Simulation summary

Compound & Space group & Case & Functional & Remark & Result \\
\hline
the gas-phase dissociative ionization e⁻ + RuCp → Ru + Cp⁺ + 2 e⁻ & - & - & r²SCAN-D4//ωB97X-D3(BJ) & not checked against measurements; an atom's spin-orbit lowering may be too small & thermochemical threshold energy at 0 K 11.31 eV \\
CdRuY4 & F-43m & geometry optimized at the r²SCAN level & LAK + Boltzmann transport with a constant relaxation time & the same calculation in r2SCAN missed its lab check on Hall coefficients for a constant mean free path & ordinary weak-field Hall coefficient at 295 K (negative if electron-like) 12.4 ×10⁻¹⁰ m³/C \\
bare Mo(110) & - & C atom (bonded to H, 2 C and Co, and to 2 Mo of the surface) of intact adsorbed CoCp2, coverage 0.89 per nm² & r²SCAN on r²SCAN+rVV10 geometries & partly dissociated, with a bond stretched by over 18% & Bader charge of C (ground state) -0.35 e; Bader charge of C (with the core hole, counting its charge) -1.17 e; adsorbate's gain of Bader electrons with the core hole (which overstates the charge transfer) 0.82 \\
amorphous InGaZnO4 of low density (4.75 g/cm³) & - & In atom (bonded to 5 O at 2.01 to 2.27 Å), defect-free, quenched sample 4 & r²SCAN with semicore states & such values missed their lab check, which had only other elements; a learned potential made the glass & quadrupole coupling C_Q of ¹¹⁵In -201 MHz \\
La replacing Zr in the TiN(001) / a-ZrO2 / TiN(001) stack with 5.2 O atoms per nm² in excess & - & site in the amorphous ZrO2 film with 6 O bonds, 8.9 Å from the electrode's outermost plane at interface 1, 8.6×10¹³ cm⁻² & r²SCAN & one site in one model; the charge is unsure & charge state at the electrode's Fermi level -1 e \\
interstitial H near the interface of amorphous HfO2 on amorphous InGa3Zn2O8 & - & 4.9 Å into the amorphous InGa3Zn2O8 from interface 1, bonded to 1 O at charge +1, bonded to 1 Ga + 1 Zn at charge -1, Fermi level at the VBM of amorphous InGa3Zn2O8, against H2 molecules & HSE & one site in one model; not checked against measurements & formation energy (charge -1) 4.01 eV \\
step TaBr5* + Si* → TaBr4* + SiBr* on TaSi2(10-12) with Si termination & - & - & optB88-vdW//rev-vdW-DF2 & the same calculation in rev-vdW-DF2 missed its lab check; the barrier may be far too high, as the path may not begin at the reactant's lowest pose & activation barrier from the separately adsorbed reactants 1.05 eV \\
In in place of one Ru atom 2.1 Å below the Ru(0001) surface & - & - & BEEF-vdW on rescaled rev-vdW-DF2 geometries & the same calculation in rev-vdW-DF2 missed its lab check on pure metals & substitution energy (In taken from gaseous InH3 minus 3/2 H2, Ru returned to solid Ru) -0.93 eV; segregation energy (from the like site 4.2 Å deep, negative if this site is favored) 0.05 eV \\
SiHCl3 adsorbed on a bare Si0.5Ge0.5(100) slab, p(2×2), dimers buckled & - & molecular adsorption, coverage 0.82 nm⁻² & r²SCAN+rVV10 in VASP & this method missed its lab check; one random arrangement of the alloy; at best metastable, as a reacted form is lower in r2SCAN+rVV10 & adsorption energy (negative if bound) -0.47 eV \\
reaction CH2C(O)CCO* + O* → CHC(O)CCO* + OH* on the Ir(211) surface & - & - & r²SCAN+rVV10//rev-vdW-DF2 & not checked against measurements & reaction energy (each species adsorbed separately) 0.10 eV \\
gas-phase dissociative ionization e⁻ + GeMe2Br → GeMe2 + Br⁺ + 2 e⁻ & - & - & PBE0-D3(BJ)//ωB97X-D3(BJ) & not checked against measurements; a structure keeps a stray imaginary mode & thermochemical threshold energy at 0 K 14.46 eV \\
Σ13 (510)[001] symmetric tilt grain boundary in CsCl-type NiAl & - & - & RPBE & not checked against measurements & work of separation 3.01 J/m² \\
amorphous Al2O3 with 7.2 OH per nm² & - & reaction [C6H6N]* + MoOF4 → F* + [C6H6N]MoOF3 at a full inhibitor layer of aniline (bound by aniline + OH* → C6H6N* + H2O; 4.5 per nm²), 1.11 nm² cell & rev-vdW-DF2//r²SCAN+rVV10 & not checked against measurements; from a constrained structure, not a true saddle; one patch of a glass that a learned potential made; the slab has a lower form; the top may be a constrained point on the way into the layer & transition-state energy (relative to the separated reactants) 0.56 eV \\
the reactant complex of the gas-phase abstraction Ir(EtCp)(cod) + OH → Ir(cyclo[C(CHCH3)CHCHCHCH])(cod) + H2O & - & doublet; cod: 1,5-cyclooctadiene & ωB97X-D3(BJ) & - & entropy at 298 K and 1 bar relative to the separated reactants -146.7 J/(mol K); Ir-O distance (additional bond between the two reactants) 1.96 Å; Ir-O Mayer bond order (additional bond between the two reactants) 0.91; total Hirshfeld charge on the first reactant's atoms 0.26 e; net spin population on the first reactant's atoms 0.90 \\
antipolar orthorhombic Pbca Hf0.5Zr0.5O2 & - & polar-phase (001) in-plane lattice, ε∥ = +1%, this phase in its lowest-energy epitaxial orientation, single quasirandom Hf16Zr16O64 supercell & r²SCAN & not checked against measurements & calculated band gap 4.47 eV \\
gas-phase DEA channel MnO(OH) + e⁻ → MnO + OH⁻ & - & - & CCSD(T)//ωB97X-D3(BJ) & not checked against measurements & thermochemical threshold energy at 0 K 1.96 eV \\
gas-phase dissociative ionization e⁻ + GeH2(NCMe) → GeH(NCMe)⁺ + H + 2 e⁻ & - & NCMe: acetonitrile & ωB97M-V//ωB97X-D3(BJ) & not checked against measurements & thermochemical threshold energy at 0 K 8.94 eV \\
MoO2Cl2 adsorbed on fluorinated β-Ga2O3(010) with 2.9 terminal and 8.7 bridging F per nm² & - & molecular adsorption, coverage 0.73 nm⁻² & HSE06-D3//r²SCAN+rVV10 & not checked against measurements; the surface is metastable, as it has a lower form & adsorption energy (negative if bound) -1.61 eV \\
α-quartz SiO2 & P3_221 & nearest-neighbor C_Si–F_O pair, charge 0, C1 symmetry, local vibrational mode: the 3rd highest of 4, in a phonon gap & HSE06 at r²SCAN's lattice & its lab check passed, but had no case like this; may lie within the host's longitudinal optical band & harmonic wavenumber 922 cm-1 \\
amorphous HfO2 with 6.7 OH per nm² & - & reaction Hf(NMe2)4 → HfC8H24N4(H)* (in which the surface's O-H bond parts, with what it took from the surface in brackets; Hf(NMe2)4 = tetrakis(dimethylamido)hafnium) at a full inhibitor layer of (dimethylamino)trimethylsilane (bound by SiMe3(NMe2) + H* → SiC3H9* + C2H7N; 2.5 per nm²), less one molecule per cell,, 1.19 nm² cell, gas at 10 Pa & transition-state theory on optB88-vdW//r²SCAN+rVV10 & not checked against measurements; from a constrained structure, not a true saddle; one patch of a glass that a learned potential made; with estimated vibrations & log10 of the rate constant of the reaction from the adsorbed state in s⁻¹ (250 °C) 7.4 \\
N + Kr system (two neutral atoms in free space) & - & most stable electronic state found, E = 0 for the dissociated atoms & scalar-relativistic CCSD(T) & not checked against measurements & interaction energy (1 Å apart) 45.66 eV; interaction energy (1.1 Å apart) 28.04 eV; interaction energy (1.2 Å apart) 17.58 eV; interaction energy (1.3 Å apart) 11.39 eV; interaction energy (1.4 Å apart) 7.727 eV; interaction energy (1.5 Å apart) 5.561 eV \\
amorphous oxide of In and Zn in the atomic ratio 5:1 & - & O atom (bonded to 4 In; 3.16 Å from the defect) at interstitial H (charge +1; as a hydroxyl; nearest metals In at 2.5 Å, In at 2.6 Å, In at 2.7 Å, In at 2.9 Å and In at 3.0 Å) & HSE06 on r²SCAN geometries & such values missed their lab check; a learned potential made the glass; the sign means little, as η is near 1 & quadrupole coupling C_Q of ¹⁷O -3.58 MHz \\
the reaction Al(Me-amd)* → Al* + Me-amd* on Al/Sc-terminated Al3Sc(111) & - & Me-amd: N,N'-dimethylacetamidinate & rev-vdW-DF2 & this method missed its lab check & activation barrier from the adsorbed reactant 0.44 eV \\
GaN(0001), with H on three in four of the top Ga atoms & - & surface N atom (bonded to 4 Ga; 0.8 Å below the surface's top heavy atom; N-Ga 1.88 to 1.99 Å; one of 9 alike) & r²SCAN on r²SCAN+rVV10 geometries & the slab has an unscreened polarization field & Bader charge of N (ground state) -1.59 e; Bader charge of N (with the core hole, counting its charge) -1.34 e \\
the reaction 5 TaF5(g) + 37/4 SiCl4(g) + 37/2 H2(g) → Ta5Si3(s) + 25/4 SiF4(g) + 37 HCl(g) & - & - & ωB97M(2) with measured sublimation enthalpies and rev-vdW-DF2's formation energy of the solid & the same calculation in ωB97M-V missed its lab check & reaction enthalpy at 298 K 16.51 eV \\
aqueous half-reaction [Cu(C2H3N3)2(H2O)3]²⁺ + e⁻ ⇌ [Cu(C2H3N3)2(H2O)]⁺ + 2 H2O & - & ligand, in any protonation state: 1,2,4-triazole & ωB97M-V/SMD//B3LYP-D4 with 12 explicit outer waters & the method's mean absolute error on like measurements is 0.19 V & standard reduction potential vs SHE 0.19 V \\
bare TiN(100) & - & reaction [C4H9O3P]H* + HfCl4 → [C4H9O3P]HfCl3* + HCl at a full inhibitor layer of butylphosphonic acid (bound by BuPO3H2 → PC4H10O3* + ½ H2; 5.6 per nm²), 1.78 nm² cell, gas at 10 Pa & transition-state theory on rev-vdW-DF2//r²SCAN+rVV10 & not checked against measurements; from a constrained structure, not a true saddle; with estimated vibrations & log10 of the reaction probability per collision (250 °C) -52.4 \\
HfZrO4 & P-1 & Cu on Zr's site, an ordered alloy, with the pure elements as reservoirs & rev-vdW-DF2 with HSE06 band edges & not checked against measurements & formation energy with Fermi level in mid gap 9.38 eV; most stable charge with Fermi level in mid gap -2 e \\
C-substituted IrSi(011) (Si-terminated, one Si → C, site depth 1.5 Å) & - & c > a > b cell setting & rev-vdW-DF2 & this method missed its lab check on pure metals & substitution energy (C taken from gaseous CH4 minus 2 H2, Si returned to solid Si) 4.58 eV; segregation energy (from the like site 4.5 Å deep, negative if this site is favored) -0.39 eV \\
exchange reaction MoOCl4(g) + Al(C2H5)3(g) → MoO(C2H5)Cl3(g) + Al(C2H5)2Cl(g) & - & - & transition-state theory with Eckart tunneling on r²SCAN-D4//ωB97X-D3(BJ) & not checked against measurements; overstated, as the saddle lies below the reactants & log10 of the rate constant in cm³ molecule⁻¹ s⁻¹ (100 °C, high-pressure limit) -12.5; log10 of the rate constant in cm³ molecule⁻¹ s⁻¹ (200 °C, high-pressure limit) -13.2; log10 of the rate constant in cm³ molecule⁻¹ s⁻¹ (300 °C, high-pressure limit) -13.7; log10 of the rate constant in cm³ molecule⁻¹ s⁻¹ (400 °C, high-pressure limit) -14.0 \\
wurtzite InN & P6_3mc & Cl_i defect & r²SCAN with HSE06 band edges & a lower state may be missing; this method missed its lab check & highest stable charge 1 e; lowest stable charge 0.00 e \\
single Mo adatom on the W(110) surface whose outermost layer is one-quarter Mg & - & - & transition-state theory on RPBE with r²SCAN+rVV10's prefactor & not checked against measurements; the added element's arrangement is assumed; the prefactor is assumed, and may be tenfold off & rate per path of exchange with a surface atom (25 °C) 3.2e-24 s⁻¹; rate per path of exchange with a surface atom (100 °C) 7.6e-17 s⁻¹; rate per path of exchange with a surface atom (250 °C) 1.9e-08 s⁻¹; rate per path of exchange with a surface atom (400 °C) 0.00089 s⁻¹ \\